Sn2Pb2S2SeTe in Pm, no. 6, (2+2) SL; GGA-PBEsol; enthalpy of formation -0.42 eV atom⁻¹
In4Ga2Sb3As3 in Pmn2_1, no. 31, (2+2) SL; r²SCAN; enthalpy of formation -0.28 eV atom⁻¹